{"compound": "CaZnSe2", "space_group": "R-3m", "method": "WC", "B0 [GPa]": 65}